Calculated properties

Ta4NbW5 (P4/mmm) by HSE06 hybrid DFT (remark: without LO-TO splitting) => highest optical phonon frequency at Γ 247 1/cm
Ga2PSb (C2/m) by PET-OMAD-S (machine-learned potential) (remark: doubtful; without LO-TO splitting) => highest optical phonon frequency at Γ 189 1/cm
La2PdSn (P4/mmm) by LDA (VWN) => electronic DOS in a window of about ±0.4 eV centered on the Fermi energy 0.897 states/eV per atom
Fr4BiAsSb4 (Fmm2) by PET-MAD-S 1.6 (machine-learned potential) => volume 51.8 Å3/atom
half-Heusler DyPdBi by DFT-LDA (remark: not the ground state) => net spin moment 1.68 μB/atom
Sr2CaInO (P4/mmm) by GGA-PBEsol => electron-phonon resistivity at 300 K 47.0 uOhm cm
Ti2TaW3 (Cmmm) by HSE06 hybrid DFT => ΔHf 0.10 eV per atom
ZnS (P6222) by rev-vdW-DF2 (remark: doubtful) => calculated lowest direct band-gap energy E_dir 1.544 eV [experimental value: ZnS (zincblende, F-43m): band gap = 3.68 eV (300 K)]
Zn2SnSiO6 (R3) by SevenNet-l3i5+D3(BJ) (machine-learned potential) => shear modulus (VRH average) 96.94 GPa, E_VRH 251.5 GPa, elastic constant C11 376.7 GPa, elastic constant C12 167.8 GPa, elastic constant C13 128.8 GPa, elastic constant C33 284.4 GPa
Al4PAs2Sb (R3m) by r2SCAN meta-GGA => lowest q = 0 optical phonon frequency ν_opt (minus sign if imaginary) 52.87 1/cm, lattice thermal conductivity at 300 K, averaged over x, y and z 36.09 W/mK, lattice thermal conductivity κ⊥ (normal to c) at 300 K 43.48 W/mK, average κL at 300 K (isotopically pure) 36.45 W/mK
Ga2SnPbSe2 (Cm), on the lattice of Ga2SnGeSe2 by HSE06 hybrid DFT => calculated Eg 0.00 eV
ruthenium diselenide (P4_2/mnm) by HSE06 hybrid DFT => lowest q = 0 optical phonon frequency ν_opt (minus sign if imaginary) -55.77 1/cm
Cu2MgSnS2Se2 (C2) by r2SCAN meta-GGA => lowest q = 0 optical phonon frequency ν_opt (minus sign if imaginary) 63.52 1/cm
AlGaSe5 (I-4), at 1.5 GPa by HSE12s => calculated lowest direct band-gap energy E_dir 2.491 eV
InBN2 (P-4m2), +0.75% biaxial strain in the (110) plane by r2SCAN meta-GGA => lowest q = 0 optical phonon frequency ν_opt (minus sign if imaginary) 245.6 1/cm, lattice thermal conductivity at 300 K, averaged over x, y and z 23.98 W/mK, lattice thermal conductivity κ⊥ (normal to c) at 300 K 25.86 W/mK, κL along the c axis at 300 K 20.22 W/mK, average κL at 300 K (isotopically pure) 24.11 W/mK
strontium orthostannate (P2_1/m) by r2SCAN meta-GGA => volume 17.8 Å3/atom